Calculated properties

y-yttrium disilicate, $\mathrm{Br_{O}}$ center (site 3 of 5), substituted fraction x = 1/28 | DFT (r2SCAN) | M$_{tot}$ per cell 1 μ_B | highest spin magnetic moment among all atomic sites 0.058 μ_B